Computed values

r2SCAN with semicore states run on a-InGaZnO4 at a low density of 5.53 g/cm³, O atom (bonded to 3 In at 2.04 to 2.19 Å), defect-free quenched configuration #3 (remark: such values missed their lab check; a learned potential made the glass) finished: nuclear quadrupole coupling constant C_Q of ¹⁷O = 4.93 MHz